Ge2Sb2S5 in No. 8 / PBEsol / ΔHf -0.25 eV per atom
In2AlP3 in P-3m1, P-3m1 order with 17% unlike pairs / PET-OMAD-S (machine-learned potential) / E_rel (reference: P-3m1 ordering, 33% unlike pairs) 2.080 meV per atom
yttrium scandium aluminum nitride (YScAlN3) in No. 12, uniaxial strain ∥ [001]: -1.2% / PBE / atomic volume 11.6 Å^3/atom
NaSr2SiI in No. 99 / PBEsol / cell length a 6.077 angstrom / c-axis lattice parameter 5.688 angstrom / ρ_calc 2.792 g cm⁻³ / average nearest-neighbor distance 3.018 angstrom / minimum distance from Sr to its nearest neighbors 3.060 angstrom / first-shell Sr bond distance (max.) 3.413 angstrom
Bi2TiAlO6 in R3 / PET-OMat-S (machine-learned potential) / stiffness matrix element C44 45.16 GPa / Hill-averaged Poisson ratio 0.327 / longitudinal sound velocity vl (polycrystalline) 4.555 km/s / polycrystalline transverse sound velocity 2.312 km/s / elastic Debye temperature θD 335.3 K
TaVN2 in P4/mmm / PBE / atomic volume 10.0 Å^3/atom
MoTeSe, 2D sheet / r²SCAN / E_vac − E_CBM 3.89 eV
Ru2PS2Br in No. 4, under biaxial strain of +2.25% in the (001) plane / r2SCAN+SOC (remark: doubtful: the average over energy may be far from the value at the Fermi level itself, and can even change the other way) / density of electronic states g(E) within roughly 0.4 eV on either side of the Fermi level 0.186 states/eV per atom